Calculated properties

| Compound | Symmetry | Theory | Formation energy [eV per atom] |
|---|---|---|---|
| TiIr3O8 | Immm | r2SCAN meta-GGA | -1.50 |
| tetragonal AlMo$_2$O$_6$ | P4$_2$/mnm | HSE06 hybrid DFT | -2.22 |
| orthorhombic HfNbC | Imma | r2SCAN meta-GGA | -0.61 |
| tetragonal Sc$_2$Te | P4/nmm | r2SCAN meta-GGA | -0.89 |
| IrV3O9 | C2/c | r2SCAN meta-GGA | -2.16 |
| stannite Cu$_2$CdSiTe$_4$ | - | HSE06 hybrid DFT | -0.31 |
| Pd2P2O7 | C2/c | r2SCAN meta-GGA | -1.64 |
| rhombohedral Y$_{16}$Hf$_{15}$AsO$_{56}$ | R$\bar{3}$m | GGA-PBEsol | -3.50 |
| fcc Ir | Fm-3m | r2SCAN+rVV10 | 0.00 |
| monoclinic Cs$_{12}$Hg$_{11}$CdSb$_{12}$Se$_{36}$ | Cm | HSEsol | -0.62 |
| trigonal Pb$_3$Zn$_3$V$_2$TeO$_{14}$ | P321 | r2SCAN meta-GGA | -1.83 |
| TmPd6Bi | Fm-3m | r2SCAN meta-GGA | -0.57 |
| K16Bi7AlCl40 | Cm | HSEsol | -1.66 |
| cubic Th$_2$Ir$_6$B | Fm$\bar{3}$m | r2SCAN meta-GGA | -0.78 |
| orthorhombic YCu$_4$Al | Cmmm | r2SCAN meta-GGA | -0.33 |
| tetragonal Pd$_4$Cu$_5$ | I4/mmm | r2SCAN meta-GGA | -0.08 |